DFT results

Task: estimate the r2SCAN+U+rVV10 result for orthorhombic CuAgK₂Cl₅ [#36].
Answer: principal EFG component Vzz at the Ag site -6.79 ×10²¹ V/m², (Vxx − Vyy)/Vzz at the Ag site 0.71, principal EFG component Vzz at the Cu site -12.1 ×10²¹ V/m², (Vxx − Vyy)/Vzz at the Cu site 0.10, absolute value of the nuclear quadrupole coupling constant of copper 64.2 MHz and position of the highest-frequency peak in the copper NQR spectrum 32.2 MHz

Q: What does DFT (r2SCAN) give for monoclinic Cu₂RbF₇ [#15]?
A: The principal EFG component Vzz at the Rb site is -1.63 ×10²¹ V/m², the (Vxx − Vyy)/Vzz at the Rb site is 0.66, the absolute value of the nuclear quadrupole coupling constant of rubidium is 5.26 MHz, the position of the highest-frequency peak in the rubidium NQR spectrum is 2.82 MHz, the principal EFG component Vzz at the Cu site is -26.5 ×10²¹ V/m² and the (Vxx − Vyy)/Vzz at the Cu site is 0.02.

Task: estimate the DFT (r2SCAN) result for tetragonal InCrSc₂C [#123].
Answer: principal EFG component Vzz at the C site -0.27 ×10²¹ V/m² and (Vxx − Vyy)/Vzz at the C site 0.00

Q: What does r2SCAN+rVV10 give for hexagonal lead selenide (PbSe) [#186]?
A: The principal EFG component Vzz at the Pb site is -4.19 ×10²¹ V/m², the (Vxx − Vyy)/Vzz at the Pb site is 0.00, the principal EFG component Vzz at the Se site is 4.63 ×10²¹ V/m² and the (Vxx − Vyy)/Vzz at the Se site is 0.00.

Task: estimate the DFT (r2SCAN) result for K2Be5As4 [Cmcm].
Answer: principal EFG component Vzz at the K site 2.46 ×10²¹ V/m², (Vxx − Vyy)/Vzz at the K site 0.24, absolute value of the nuclear quadrupole coupling constant of potassium 3.58 MHz and position of the highest-frequency peak in the potassium NQR spectrum 1.81 MHz

Task: estimate the r2SCAN+rVV10 result for tetragonal GaSiTe₄ [#82].
Answer: principal EFG component Vzz at the Ga site 1.42 ×10²¹ V/m², (Vxx − Vyy)/Vzz at the Ga site 0.00, absolute value of the nuclear quadrupole coupling constant of gallium 5.88 MHz, position of the highest-frequency peak in the gallium NQR spectrum 2.94 MHz, principal EFG component Vzz at the Si site 0.40 ×10²¹ V/m² and (Vxx − Vyy)/Vzz at the Si site 0.00

Task: estimate the r2SCAN+rVV10 result for orthorhombic BiHgAs [#63].
Answer: principal EFG component Vzz at the Bi site 25.4 ×10²¹ V/m², (Vxx − Vyy)/Vzz at the Bi site 0.51, absolute value of the nuclear quadrupole coupling constant of bismuth 259 MHz, position of the highest-frequency peak in the bismuth NQR spectrum 42.2 MHz, principal EFG component Vzz at the As site -2.73 ×10²¹ V/m² and (Vxx − Vyy)/Vzz at the As site 0.47

Task: estimate the r2SCAN+rVV10 result for BaZrS3 [Cc].
Answer: principal EFG component Vzz at the Ba site 5.53 ×10²¹ V/m², (Vxx − Vyy)/Vzz at the Ba site 0.64, absolute value of the nuclear quadrupole coupling constant of barium 31.5 MHz, position of the highest-frequency peak in the barium NQR spectrum 16.8 MHz, principal EFG component Vzz at the Zr site -6.31 ×10²¹ V/m² and (Vxx − Vyy)/Vzz at the Zr site 0.46